Ga4Ni3IrY2 (P-4m2), neutral missing Ga atom (v_Ga) (site 3 of 3), 30-atom cell | PBEsol | DOS within ~0.4 eV of E_F: 0.634 states/eV per atom
AgYS2 (P-421m) | r²SCAN | lattice constant a: 6.541 Å | unit cell dimension c: 4.092 Å | density: 4.949 g/cc | average nearest-neighbor distance: 2.635 Å | average nearest-neighbor distance around S (CN = 5): 2.697 Å
Ni2CoNaO6 (C2/m), neutral missing O atom (v_O) (site 2 of 2), 30-atom cell | HSE06 | calculated widest band gap in the vicinity of the Fermi level: 1.310 eV | calculated ε(lowest unoccupied) − ε(highest occupied): 1.310 eV
GaInPSb (Pmm2), (100) surface plane, 10.5 Å film | PBEsol | specific surface energy: 0.4 J/m^2
rock-salt CrN | r2SCAN+rVV10 (remark: not the ground state) | net spin moment: 1.5 μB per atom
SrLaTi2O6 (P4/mmm) | PBEsol+DMFT | long-time d-shell moment in the paramagnet (maximum over sites): 0.164 μB | maximum short-time (τ = 0) d-shell moment: 1.266 μB | quasiparticle mass renormalization: 1.350
Na2CdSnCl6 (R3), neutral Cu interstitial, 30-atom cell, from the pure elements | r2SCAN+D3(BJ) | formation energy: 2.2 eV
Cu3AsSe4 (I-42m), Ir replacing Cu (Ir_Cu) (site 2 of 2), 1 in 12 | HSE06 | substitution energy E_sub: 2.1 eV
Lu3YLa2O9 (P3m1) | HSE06 | ΔE_f: -3.5 eV atom⁻¹
Na2KP (Fm-3m), (110) surface plane, 12.7 Å film | vdW-DF-cx | ionization potential: 3.1 eV
Al3Fe3Mn2 (Immm), (010) surface plane, 7.9 Å film | HSE06 (remark: doubtful: it includes the strain energy of another functional's geometry) | specific surface energy: -0.3 J/m^2
EuI2 (P21/c), (001) surface plane, 7.7 Å film | HSE06 | calculated energy gap: 3.4 eV
Mn2Pd4SnSb (R-3m), Bi substituting for Sb, 1 in 4 | r2SCAN+rVV10 | DOS within ~0.4 eV of E_F: 0.382 states/eV per atom | spin polarisation near the Fermi level: -7.88 % | total spin moment per cell: 35.66 μB | largest on-site spin moment: 4.328 μB
MoWNb2Se8 (P1), neutral missing Nb atom (v_Nb) (site 1 of 2), 24-atom cell | HISS (remark: doubtful: the cells may differ in a second way, such as a distortion that only some of them made, so their differences needn't come from the stated change) | DOS within ~0.4 eV of E_F: 0.254 states/eV per atom
lacunar spinel GaTi4S8 | PBEsol+DMFT | long-time d-shell moment in the paramagnet (maximum over sites): 0.297 μB | maximum short-time (τ = 0) d-shell moment: 1.520 μB
YNb2B6 (P6/mmm) | HSE06 | DOS within ~0.2 eV of E_F: 0.202 states/eV per atom